## hydrogenated amorphous carbon (a-C:H) with 36% H (modelled as C96H54), one N2 molecule, at one cell's bottleneck, in a ring of 17 C atoms, centred 1.58 Å from the nearest atom of the undisturbed glass, closest contact N to H 2.01 Å, at the transition state
r²SCAN+rVV10 results
remark: the glass is a bond-switching model; for the intact gas, which may also react with the glass
rigid-host harmonic ω_max of the guest: 2430 cm^-1
rigid-host harmonic frequency ω of guest mode 2 (in descending order of frequency): 340 cm^-1
harmonic wavenumber ν̃ of the 3rd highest guest mode in a rigid glass matrix: 270 cm^-1
4th largest harmonic wavenumber of the guest species with the host immobilized: 250 cm^-1
5th largest harmonic wavenumber of the guest species with the host immobilized: 220 cm^-1

## Si₄O₅N₂ glass, one triplet O2 molecule, at one cell's bottleneck, in a ring of 7 Si, 2 N and 5 O atoms, centred 2.02 Å from the nearest atom of the undisturbed glass, closest contact O to N 2.32 Å, at the transition state
r²SCAN+rVV10 results
remark: a learned potential made the glass; the search can miss sites where the gas takes an electron or reacts
rigid-host harmonic ω_max of the guest: 1560 cm^-1
rigid-host harmonic frequency ω of guest mode 2 (in descending order of frequency): 370 cm^-1
harmonic wavenumber ν̃ of the 3rd highest guest mode in a rigid glass matrix: 350 cm^-1
4th largest harmonic wavenumber of the guest species with the host immobilized: 240 cm^-1
5th largest harmonic wavenumber of the guest species with the host immobilized: 130 cm^-1

## amorphous SiO₂ containing one OH for every six silicon atoms (simulated as Si₃₆O₇₅H₆), one CH4 molecule, at one cell's bottleneck, in a ring of 10 Si and 10 O atoms, centred 0.72 Å from the nearest atom of the undisturbed glass, closest contact H to H 1.77 Å, at the transition state
r²SCAN+rVV10 results
remark: the glass is a bond-switching model
7th largest harmonic wavenumber of the guest species with the host immobilized: 1370 cm^-1
8th largest harmonic wavenumber of the guest species with the host immobilized: 1350 cm^-1
9th largest harmonic wavenumber of the guest species with the host immobilized: 1330 cm^-1
10th largest harmonic wavenumber of the guest species with the host immobilized: 490 cm^-1
11th largest harmonic wavenumber of the guest species with the host immobilized: 420 cm^-1
12th largest harmonic wavenumber of the guest species with the host immobilized: 330 cm^-1

## MgSiO₃ glass, one H2 molecule, at one cell's lowest site, centred 2.45 Å from the nearest atom of the undisturbed glass, closest contact H to Mg 2.43 Å, at rest
r²SCAN+rVV10 results
remark: a learned potential made the glass
rigid-host harmonic ω_max of the guest: 4290 cm^-1
rigid-host harmonic frequency ω of guest mode 2 (in descending order of frequency): 590 cm^-1
harmonic wavenumber ν̃ of the 3rd highest guest mode in a rigid glass matrix: 440 cm^-1
4th largest harmonic wavenumber of the guest species with the host immobilized: 400 cm^-1
5th largest harmonic wavenumber of the guest species with the host immobilized: 280 cm^-1
6th largest harmonic wavenumber of the guest species with the host immobilized: 250 cm^-1